* reaction MoO2(acac)2(g) + 1/2 N2O(g) → Mo(s) + 7/2 CH3CHO(g) + 3 CO(g) + 1/2 N2(g), acac: acetylacetonate: optB88-vdW//rev-vdW-DF2 (remark: this method missed its lab check, putting depositions too far uphill) electronic reaction energy 5.60 eV, reaction free energy with each gas at 1 bar (200 °C) 0.73 eV, reaction free energy with each gas at 1 bar (300 °C) -0.18 eV, reaction free energy with each gas at 1 bar (400 °C) -1.08 eV